{"compound": "trigonal S₃Se₂TeTi₃", "space_group": "P3m1", "system": "fixed Zr₃S₃Se₂Te cell", "method": "r²SCAN+D3(BJ)", "mean distance to the closest neighbouring atom [angstrom]": 2.558, "average distance from the Ti site to its 6 nearest neighbors [angstrom]": 2.582}
{"compound": "orthorhombic BCr", "system": "sheared by +4.5% between the [001] and [100] axes", "method": "r2SCAN", "mean distance to the closest neighbouring atom [angstrom]": 1.935, "shortest B nearest-neighbour distance [angstrom]": 1.768, "distance from boron to the furthest atom in its first coordination sphere [angstrom]": 1.768}
{"compound": "tetragonal Br₄Cs₂I₂Nb", "space_group": "I4/mmm", "system": "fixed Rb₂NbBr₄I₂ cell", "method": "r2SCAN", "mean distance to the closest neighbouring atom [angstrom]": 2.904, "average distance from the Cs site to its 12 nearest neighbors [angstrom]": 3.875}
{"compound": "monoclinic CrF₆GaIn", "space_group": "C2", "method": "HSE06", "remark": "doubtful: two programs disagree under PBEsol", "mean distance to the closest neighbouring atom [angstrom]": 1.994}
{"compound": "rhombohedral O₆ScY₃", "space_group": "R3̄", "system": "+4.5% strain along the [0001] axis, no transverse cell relaxation", "method": "HSE06", "mean distance to the closest neighbouring atom [angstrom]": 2.183, "shortest O nearest-neighbour distance [angstrom]": 2.138, "distance from oxygen to the furthest atom in its first coordination sphere [angstrom]": 2.398}
{"compound": "rhombohedral S₃ScSi", "space_group": "R3̄", "system": "fixed ScSiSe₃ cell", "method": "HSE06+D3", "mean distance to the closest neighbouring atom [angstrom]": 2.267, "mean first-shell distance ⟨R⟩ for the S site [angstrom]": 2.165}
{"compound": "trigonal H₆MgPbSr", "space_group": "P3m1", "system": "sheared by +1.2% between the [0001] and [11̄00] axes", "method": "HSE06", "mean distance to the closest neighbouring atom [angstrom]": 2.047, "shortest Mg nearest-neighbour distance [angstrom]": 1.885, "distance from magnesium to the furthest atom in its first coordination sphere [angstrom]": 2.109}
{"compound": "rhombohedral HgInSbSe", "space_group": "R3m", "system": "fixed CdInSbSe cell", "method": "PBEsol", "mean distance to the closest neighbouring atom [angstrom]": 2.676, "average distance from the Hg site to its 4 nearest neighbors [angstrom]": 2.746}
{"compound": "tetragonal ordered IrGa₀.₂Al₀.₈", "space_group": "P4/mmm", "system": "fixed Co₅GaAl₄ cell", "method": "r2SCAN", "mean distance to the closest neighbouring atom [angstrom]": 2.447, "average distance from the Ir site to its 8 nearest neighbors [angstrom]": 2.449}
{"compound": "Mn3STe2", "space_group": "P3m1", "system": "on the lattice of Zn3STe2", "method": "PBEsol", "mean distance to the closest neighbouring atom [angstrom]": 2.482, "average distance from the Mn site to its 4 nearest neighbors [angstrom]": 2.550}
{"compound": "Ti2IrPtNi2Ga2", "space_group": "P-4m2", "system": "on the lattice of Ti2IrPtNi2Al2", "method": "r2SCAN", "mean distance to the closest neighbouring atom [angstrom]": 2.604, "average distance from the Ga site to its 8 nearest neighbors [angstrom]": 2.611}
{"compound": "Sr3ZrFeRuO9", "space_group": "P3m1", "method": "r2SCAN", "remark": "doubtful", "mean distance to the closest neighbouring atom [angstrom]": 2.091, "lattice parameter a [angstrom]": 5.569, "lattice constant c [angstrom]": 6.848, "average distance from the Zr site to its 6 nearest neighbors [angstrom]": 2.057}